Calculated properties

formula  symmetry  functional  result
MgPb4Se5  R3m  GGA-PBEsol  harmonic mean of the directional hole effective masses 0.626 m₀
Sr2Ca3Bi2O2  P-4m2  r²SCAN  harmonic mean of the directional hole effective masses 0.231 m₀; frequency of the highest optical mode at Γ in the computed cell 428.2 cm-1; mixing enthalpy with respect to P4/mmm Sr5Bi2O2 and P4/mmm Ca5Bi2O2 12.31 meV/atom
ZnMgSe2  Pmn2_1  DFT-LDA  harmonic mean of the directional hole effective masses 0.354 m₀
VNa2KSe4  I-42m  GGA-PBEsol  harmonic mean of the directional hole effective masses 0.886 m₀